| compound | space group | case | theory | remark | result | measured |
|---|---|---|---|---|---|---|
| CuInO2 | P3m1 | +3% uniaxial strain along [0001], other dimensions held | PET-OMAD-S (machine-learned potential) | - | strain energy 4.231 meV per atom; uniaxial stress (tension positive) 3.184 GPa | - |
| RhCu | #187 | (0001) plane strained biaxially by -2% | PBEsol | - | a-axis length 2.571 Å; cell parameter along the c axis 4.325 Å; crystallographic density Dx 11.16 g/cm3; avg. NN distance rNN 2.571 Å; shortest bond length from Rh to its first coordination sphere 2.571 Å; maximum first-shell bond length around rhodium 2.623 Å | - |
| LuYNi2In | Amm2 | +3% biaxial strain in the (100) plane | PBE | - | density of states within about 0.2 eV of the Fermi energy 0.557 states/eV per atom | - |
| aluminum nitride | #216 | (111) plane strained biaxially by +1% | MACE-MPA-0+D3(BJ) (machine-learned potential) | - | wavenumber of the lowest-lying optical phonon at the Brillouin zone centre (negative if imaginary) 617.7 cm^-1 | - |
| La2ScFeO6 | #148 | P = 20 GPa | r2SCAN | - | maximum site-projected spin moment 4.056 μB | - |
| ZnRh | Pm-3m | - | PET-OMat-S (machine-learned potential) | without LO-TO splitting | highest phonon wavenumber at q = 0 (without LO–TO splitting) 216 cm^-1 | - |
| SrMgHfZrO6 | Pmm2 | at 2 GPa | PET-MAD-S 1.6 (machine-learned potential) | - | average volume per atom 14.0 Å^3/atom | - |
| alpha-tungsten trioxide | #129 | ε_biax = -3% in the (001) plane, all other strains zero | GW (G0W0 from PBE) | - | calculated band gap 1.25 eV | unstrained WO3 (phase not stated): band gap = 2.7 eV (indirect, approximate) |
| rock-salt TiN | Fm-3m | +1.5% biaxial strain in the (001) plane | PBE | - | density of states within about 0.2 eV of the Fermi energy 0.440 states/eV per atom; ⟨vF⟩ 6.827 10⁵ m/s; strain energy 8.438 meV per atom; avg. in-plane stress (+ = tension) 9.107 GPa | - |
| ordered AlTe0.25Se0.25S0.5 | #156 | P = 6 GPa | PET-OMAD-S+D3(BJ) (machine-learned potential) | - | wavenumber of the lowest-lying optical phonon at the Brillouin zone centre (negative if imaginary) 31.97 cm^-1 | - |
| L12 ScGa3 | #221 | - | SevenNet-l3i5 (machine-learned potential) | - | wavenumber of the lowest-lying optical phonon at the Brillouin zone centre (negative if imaginary) 102.1 cm^-1 | - |
| Sr2CaGa3Si3H3 | #146 | - | PBEsol | - | bulk modulus B 57 GPa | - |
| normal spinel Zn2SnO4 | Fd-3m | - | LDA | doubtful: it includes the strain energy of another functional's geometry | heat of formation -1.62 eV/atom | - |
| Al6P3As2Sb | #156 | - | GFN1-xTB (tight binding) | without LO-TO splitting | highest phonon wavenumber at q = 0 (without LO–TO splitting) 462 cm^-1 | - |
| Na6S5O | #143 | +2% uniaxial strain parallel to [1-100] | PBEsol | - | average lateral strain -0.539 % | - |
| InScO3 | #194 | - | PBE | - | c33 235.7 GPa; c44 61.75 GPa; Poisson's ratio (Hill) 0.329; polycrystalline longitudinal elastic wave velocity vl 6.635 km s⁻¹; polycrystalline transverse sound velocity 3.348 km s⁻¹; θD from elastic constants 472.4 K | - |
| Ba3SrTa2O9 | #164 | (11-20) plane strained biaxially by -0.8% | PBEsol | doubtful | hole effective mass (harmonic mean over directions) 1.608 mₑ | - |
| Rb2ScAgCl6 | #123 | - | HSEsol | - | calculated band gap 3.14 eV | - |
| Al5BSb6 | #156 | - | PBEsol | - | c44 23.92 GPa; Poisson's ratio (Hill) 0.280; empirically estimated Vickers hardness 4.446 GPa; polycrystalline longitudinal elastic wave velocity vl 4.669 km s⁻¹; polycrystalline transverse sound velocity 2.581 km s⁻¹; θD from elastic constants 283.9 K | - |
| BaPd2Sb2 | P4/mmm | - | rev-vdW-DF2 | - | calculated band gap 0.00 eV | - |
| Pt7PdGeSi7 | #6 | (001) plane strained biaxially by +3% | r2SCAN | - | density of states within about 0.4 eV of the Fermi energy 0.245 states/eV per atom; strain energy 20.93 meV per atom; avg. in-plane stress (+ = tension) 6.845 GPa | - |
| TiSiS4 | P2 | - | PBE | - | crystallographic density Dx 1.794 g/cm3; avg. NN distance rNN 2.166 Å; a-axis length 6.742 Å; b 7.363 Å; cell parameter along the c axis 11.43 Å; interaxial angle β in the conventional cell 91.32 degrees | - |
| Y3Sc3InN7 | #160 | -1.5% uniaxial strain parallel to [0001] | PBE | - | electron band mass 0.34 mₑ | - |
| BiRuO3 | #161 | ε_biax = +3% in the (0001) plane, all other strains zero | MACE-MPA-0 (machine-learned potential) | - | strain energy 23.22 meV per atom; avg. in-plane stress (+ = tension) 8.995 GPa | - |